First-principles data

A (001) surface slab of Nb₂Ta (ca. 10 Å thick) was studied in HSE06, where its work function equals 3.7 eV.